Computed values

* AlCl2I* → AlClI* + Cl* on Al/Rh-terminated RhAl(110): harmonic transition-state theory on optB88-vdW//rev-vdW-DF2 (remark: the same calculation in rev-vdW-DF2 missed its lab check on barriers; the saddle has no imaginary mode on a rigid slab) base-10 logarithm of the reactive sticking coefficient at 300 °C 0.0
* non-crystalline In–Ga–Zn oxide with [In]:[Ga]:[Zn] = 3:1:2, In atom (bonded to 5 O; 3.55 Å from the defect) at interstitial H (charge -1; as H on metal; nearest metals In at 1.7 Å, Ga at 2.9 Å, In at 3.0 Å, In at 3.4 Å and In at 3.4 Å): LAK on r²SCAN geometries (remark: such values missed their lab check, which had only other elements; a learned potential made the glass; usually not the lowest form at this charge) C_Q(¹¹⁵In) 127 MHz
* Fe in place of Ti paired with a vacancy of O at the head-to-tail 90° domain wall on (101) in tetragonal PbTiO3, charge +1, defect at (0.5, 0.5, 0.5) and (0.5, 0.5, 1) of the non-polar parent's cell, one defect per 89 Å² of wall: r²SCAN on r²SCAN+rVV10 geometries (remark: not checked against measurements; the periodic cell distorts the wall's potential step; uncorrected for its images' field, which can attract the wall; a lower bound) highest overall energy barrier for domain-wall motion past the defect in the easier direction 0.156 eV, overall energy barrier for the domain wall to pass the defect, harder direction 0.660 eV
* gas-phase reaction Ti(iBu)Cl3 → TiHCl3 + Me2C=CH2: transition-state theory on ωB97M-V//PBE0-D3(BJ) (remark: not checked against measurements; the saddle lies below the separated products) log10 k∞ (s⁻¹) at 200 °C 0.4, log10 k∞ (s⁻¹) at 300 °C 2.6, log10 k∞ (s⁻¹) at 400 °C 4.2
* glassy Ga$_{2}$O$_{3}$, reaction Ga-O + H2O → Ga-OH + H-O of one molecule with one Ga-O bond, at one 1.84 Å bond picked as typical, with the attacked Ga bonded to 4 O, and the leaving O to 3 Ga at angles of 114° and 114° to the bond: r²SCAN on r²SCAN+rVV10 geometries (remark: barely checked against measurements; a learned potential made the glass; other bonds change too; probably about 0.2 eV too low, to judge by coupled cluster on molecules; the search is unsure in glasses with a metal; the attacked bond doesn't fully break) transition-state energy relative to the gas-phase molecule and pristine glass 2.09 eV, E$_{TS}$ − E(lowest state of the molecule beside the bond) 1.45 eV
* pair of neutral Se and Au atoms in vacuum, lowest electronic state found, spin-unrestricted: scalar-relativistic r²SCAN ⟨S**2⟩ at r = 1.4 Å 0.76, ⟨S**2⟩ at r = 1.5 Å 0.76, ⟨S**2⟩ at r = 1.6 Å 0.76, ⟨S**2⟩ at r = 1.8 Å 0.76, ⟨S**2⟩ at r = 2 Å 0.76, ⟨S**2⟩ at r = 2.2 Å 0.76
* fluorite calcium fluoride, B$_{F}$: DD-RSH-CAM (remark: a charge may not be stable; the host's gap may be too wide) E(+2/+1) - E$_{VBM}$ 9.41 eV, E$_{CBM}$ - E(+2/+1) 3.93 eV, E(+1/0) - E$_{VBM}$ 9.42 eV, E$_{CBM}$ - E(+1/0) 3.93 eV
* a-InGaZnO$_{4}$ at a low density of 5.53 g/cm³, O atom (bonded to 2 Ga and 1 Zn; 2.65 Å from the defect) at an O vacancy (charge 0; the missing O was bonded to 2 In and 1 Ga; nearest metals Ga at 1.2 Å, In at 1.8 Å, In at 2.6 Å, Ga at 3.3 Å and Zn at 3.6 Å): HSE06 on r²SCAN geometries (remark: such values missed their lab check; a learned potential made the glass) ¹⁷O quadrupolar coupling constant C_Q 5.28 MHz
* gaseous TiS⁺, doublet, cation of: titanium monosulfide: ωB97X-D3(BJ) E$_{ZPE}$ 0.041 eV, harmonic frequency 668 cm^-1
* a-In-Zn-O (cation ratio In:Zn = 2:1), In atom (bonded to 6 O; to 5 O without the defect; 2.79 Å from the defect) at interstitial H (charge -1; as a hydroxyl; nearest metals In at 2.5 Å, In at 2.8 Å, In at 2.8 Å, In at 3.1 Å and In at 3.4 Å): DFT-r2SCAN (remark: not checked against measurements; a learned potential made the glass; metals trap two of the electrons, and in HSE06 such forms are almost never as stable as charge +1; includes a lasting rearrangement of the glass; without the cell's charged background, about 0.2 eV higher per unit of positive charge; with the core hole its sign may differ) initial-state indium 1s core-electron binding energy minus its mean value in the film without defects 0.02 eV, In 1s BE shift (initial state only, same atom, defective minus pristine) -0.23 eV
* tetragonal polymorph of ZrO$_{2}$ (P42/nmc) with 6.25% of its cation sites taken by Si and 6.25% by Ti, stress-free, one quasi-random Zr28Si2Ti2O64 cell: DFT-r2SCAN (remark: not checked against measurements; the tetragonal cell is distorted, and is tetragonal only on average; the cell is held, and may deform if free) average ion-clamped dielectric constant ε$_{∞}$ 5.03
* gas-phase dissociative electron attachment e⁻ + AlH(nPr) → Al(nPr) + H⁻: r²SCAN-D4//ωB97X-D3(BJ) (remark: not checked against measurements) E$_{th}$ (thermochemical, 0 K) 1.59 eV
* non-crystalline In$_{2}$O$_{3}$, O atom (bonded to 4 In; to 3 In without the defect; 2.91 Å from the defect) at interstitial H (charge -1; as a hydroxyl; nearest metals In at 2.2 Å, In at 2.4 Å, In at 2.5 Å, In at 3.0 Å and In at 3.4 Å): HSE06 on r²SCAN geometries (remark: such values missed their lab check; a learned potential made the glass; it may ionize in a larger cell; metals trap two of the electrons, and in HSE06 such forms are almost never as stable as charge +1) ¹⁷O quadrupolar coupling constant C_Q -4.45 MHz
* m-hafnium oxide, N$_{O}$, on the 4e site with 3 Hf + 1 O neighbours at a mean 2.19 Å: G0W0@r²SCAN + r²SCAN relaxation energies (remark: the host's gap may be too narrow; not converged with the cell's size; not checked against measurements) E(+2/0) - E$_{VBM}$ 1.73 eV, E(0/-1) - E$_{VBM}$ 2.22 eV
* AlN(10$\bar{1}$0) with full NH$_{2}$ coverage of the surface Al sites and full H coverage of the surface N sites (one per site), reaction N-H* + ZrCp(NMe2)3 → N-Zr(C5H5)(NMe2)2* + HNMe2 (first ligand exchange), 0.93 nm² cell: HSE06-D3(BJ)//r²SCAN+rVV10 (remark: r2SCAN+rVV10 missed its lab check on barriers; includes a rearrangement after desorption) overall reaction barrier, maximum energy rise from any state to a subsequent state, including product desorption 0.96 eV
* non-crystalline In–Ga–Zn oxide with [In]:[Ga]:[Zn] = 2:1:1, Zn atom (bonded to 5 O; 2.78 Å from the defect) at an O vacancy holding two H (charge +2; as one H on metal and a hydroxyl; the missing O was bonded to 4 In; nearest metals In at 2.0 Å, In at 2.3 Å, In at 2.4 Å, In at 2.7 Å and In at 3.6 Å): DFT-r2SCAN (remark: such values missed their lab check; a learned potential made the glass) ⁶⁷Zn quadrupolar coupling constant C_Q 13.6 MHz, electric-field-gradient (EFG) asymmetry η 0.26
* Al adatom on Al-terminated D019 Al3Y(10-11), ideal cut, lowest-energy termination: r²SCAN + transition-state theory with r²SCAN vibrations (remark: this method missed its lab check on pure metals' adatoms; this ideal face wouldn't be stable in equilibrium) log10 of the defect diffusion coefficient in cm²/s at 300 °C perpendicular to [010] -9.1
* HfSiO4 (space group I41/amd), vacancy of Hf next to a vacancy of O, charge -2, atom: Hf with 7 O at 1.97 to 2.42 Å, 2.3 Å from the defect: DFT-r2SCAN ground-state q$_{Bader}$(Hf) 2.71 e, change in Hf Bader charge relative to the perfect crystal -0.03 e
* B2 ruthenium monosilicide: LAK (remark: not checked against measurements) resistivity–mean free path product, constant-λ approximation 17.3 ×10⁻¹⁶ Ω m²
* wurtzite AlN with La on 8.33% of the cation sites, (0001) film at -2% biaxial strain, one quasi-random Al44La4N48 cell, lowest unconstrained path found for polarization reversal in 48 formula units: r²SCAN+rVV10 V$_{TS}$ per cation 21.72 Å³, transition-state c/a ratio 1.658, theoretical VBM–CBM gap (at the transition state) 3.43 eV
* zinc-blende Ge$_{0.5}$Si$_{0.5}$ (space group F$\bar{4}$3m), Zn$_{i}$, ordered model, neutral, 1e20 defects/cm³: HSE06 (partly with r²SCAN force constants) + T-matrix and Boltzmann transport (remark: the same calculation in r2SCAN missed its lab check; from a small supercell, whose images affect the defect strongly; the real, disordered material conducts heat much less well) κ$_{lat}$ at 300 K with defect-induced IFC changes alone (defect mass set to zero) 79.0 W/(m K)
* an NbOI2-type monolayer of NbOBr2, at -2% strain along the halogen-bridged axis with the other axis held, relaxed from a polar start: r²SCAN+rVV10 (remark: not checked against measurements) valence band maximum relative to the vacuum above (at 0.58 of the way from X to S) -6.027 eV, CBM at Y vs. vacuum (top surface) -4.869 eV
* hexagonal Al2 I1 La2 (space group P6$_{3}$/mmc), r2SCAN structure: PBEsol + Boltzmann transport with a constant mean free path (remark: not checked against measurements; without dispersion, so weakly bound layers or chains may lie too far apart) transverse ordinary magnetoresistance Δρ/ρ$_{0}$ (three-axis mean, B × mean free path = 100 T·nm) 0.54 %, transverse ordinary magnetoresistance Δρ/ρ$_{0}$ (three-axis mean, B × mean free path = 1000 T·nm) 31 %, longitudinal orbital MR (three-axis average, field × mean free path = 100 T nm) 0.38 %, longitudinal orbital MR (three-axis average, field × mean free path = 1000 T nm) 11 %
* hydrogenated amorphous carbon (a-C:H, 36 at.% H, C$_{96}$H$_{54}$ cell), one CO2 molecule, at one cell's bottleneck, in a ring of 21 C atoms, centred 1.52 Å from the nearest atom of the undisturbed glass, closest contact O to H 1.83 Å: r²SCAN on r²SCAN+rVV10 geometries (remark: not checked against measurements; the glass is a bond-switching model; for the intact gas, which may also react with the glass) gas permeation barrier, taken as the maximum insertion energy along the easiest path through the glass with respect to the free gas 2.38 eV, activation energy for diffusion, from the most stable site to the top of the easiest path through the glass 1.84 eV